Computed values

## M'-europium orthotantalate
DFT (r2SCAN) results
vibrational free energy (50 K): 65 meV/atom
vibrational free energy (100 K): 63 meV/atom
vibrational free energy (200 K): 53 meV/atom
vibrational free energy (298 K): 36 meV/atom
vibrational free energy (600 K): -54 meV/atom
vibrational free energy (1000 K): -228 meV/atom

## monoclinic lutetium metaphosphate [Cc]
DFT (r2SCAN) results
remark: signs depend on the cell's orientation
electrons' part of the Pockels coefficient (r42): -0.43 pm/V
electrons' part of the Pockels coefficient (r23): -0.43 pm/V
electrons' part of the Pockels coefficient (r33): 0.16 pm/V
electrons' part of the Pockels coefficient (r11): -0.21 pm/V
electrons' part of the Pockels coefficient (r13): 0.07 pm/V
electrons' part of the Pockels coefficient (r21): 0.03 pm/V

## Sr5Sb3F [I4/mcm], at 600 K
r²SCAN+rVV10 results
lattice thermal conductivity (a): 0.54 W/(m K)
lattice thermal conductivity (b): 0.54 W/(m K)
lattice thermal conductivity (c): 0.53 W/(m K)

## tetragonal ordered Mg₀.₂Cd₀.₈Se [I4̄], valence-band holes
r²SCAN+SOC results
Seebeck coefficient at 300 K (doping 1e+18 per cm³): 530 μV/K
Seebeck coefficient at 300 K (doping 1e+19 per cm³): 334 μV/K
Seebeck coefficient at 300 K (doping 1e+20 per cm³): 155 μV/K
Seebeck coefficient at 300 K (doping 1e+21 per cm³): 53 μV/K

## orthorhombic barium germanate
DFT (r2SCAN) results
remark: signs depend on the cell's orientation
electrons' part of the Pockels coefficient (r63): 0.15 pm/V
electrons' part of the Pockels coefficient (r52): 0.15 pm/V
electrons' part of the Pockels coefficient (r41): 0.15 pm/V

## orthorhombic BeHgSe₂ [Pna2₁]
DFT (r2SCAN) results
strongest infrared line: 456 cm-1
strongest infrared line's intensity: 286 km/mol
total infrared intensity: 1490 km/mol
highest polar longitudinal frequency: 511 cm-1

## monoclinic ordered NiGe₀.₇₅Si₀.₂₅ [P2₁/m]
DFT-PBEsol results
highest phonon energy: 47 meV

## triclinic C₃H₁₀CaCl₂N₂O₄ [P1̄], electrons in the conduction band
HSE06+SOC results
remark: The electrons are so heavy that they may hop rather than move in bands, which the calculation assumes
highest power factor over relaxation time (300 K): 5.2 ×10¹⁰ W/(m K² s)
highest power factor over relaxation time (600 K): 6.6 ×10¹⁰ W/(m K² s)
highest power factor over relaxation time (900 K): 7.2 ×10¹⁰ W/(m K² s)

## tetragonal InNi₂Pr₂ [P4/mbm]
DFT (r2SCAN) results
plasma energy: 3.6 eV
root mean square Fermi speed: 0.42 ×10⁶ m/s
states of both spins at Fermi level: 0.64 per eV per atom
electron phonon coupling lambda: 0.52
transport electron phonon coupling: 0.53
phonon energy below which half of the transport coupling lies: 10 meV

## monoclinic Ca₂InO₆V [P2₁/c]
DFT (r2SCAN) results
rms displacement at 298 K (Ca, a): 0.088 Å
rms displacement at 298 K (Ca, b): 0.083 Å
rms displacement at 298 K (Ca, c): 0.092 Å
rms displacement at 298 K (In, a): 0.065 Å
rms displacement at 298 K (In, b): 0.062 Å
rms displacement at 298 K (In, c): 0.062 Å

## cubic BTO, electrons in the conduction band
HSE06+SOC results
Seebeck coefficient at 600 K (doping 1e+18 per cm³): -704 μV/K
Seebeck coefficient at 600 K (doping 1e+19 per cm³): -506 μV/K
Seebeck coefficient at 600 K (doping 1e+20 per cm³): -311 μV/K
Seebeck coefficient at 600 K (doping 1e+21 per cm³): -134 μV/K

## Ag3PO4 [C2/c], electrons
HSE06+SOC results
highest power factor over relaxation time (300 K): 3.2 ×10¹⁰ W/(m K² s)
highest power factor over relaxation time (600 K): 9.0 ×10¹⁰ W/(m K² s)
highest power factor over relaxation time (900 K): 16 ×10¹⁰ W/(m K² s)

## cubic ordered AlSb₀.₁₂₅As₀.₈₇₅ [F4̄3m]
DFT (r2SCAN) results
remark: signs depend on the cell's orientation
piezoelectric strain coefficient (d14): 1.6 pC/N

## orthorhombic Cu₃Se₂Te₂V [Cmm2], valence-band holes
r²SCAN+SOC results
remark: The undoped crystal's own electrons and holes change the coefficient by 10 μV/K or more up to 10¹⁸ per cm³ at 600 K and up to 10¹⁹ at 900 K, and the second set's often at heavier doping and lower temperature too. Those values hang on the gap, and on giving electrons and holes the same relaxation time. r2SCAN usually makes a gap too narrow
highest power factor over relaxation time (300 K): 8.2 ×10¹⁰ W/(m K² s)
highest power factor over relaxation time (600 K): 24 ×10¹⁰ W/(m K² s)
highest power factor over relaxation time (900 K): 38 ×10¹⁰ W/(m K² s)

## tetragonal AgCuGa₂Se₄ [I4̄], electrons in the conduction band
HSE06+SOC results
Seebeck coefficient at 600 K (doping 1e+18 per cm³): -314 μV/K
Seebeck coefficient at 600 K (doping 1e+19 per cm³): -140 μV/K
Seebeck coefficient at 600 K (doping 1e+20 per cm³): -44 μV/K

## trigonal Ba₅Ir₂O₉ [P321]
DFT (r2SCAN) results
electronic permittivity: 5.28
ionic permittivity: 13.1
refractive index: 2.30
birefringence: 0.384
reflectance below the gap: 0.155
electronic polarisability: 37.3 Å³ per formula unit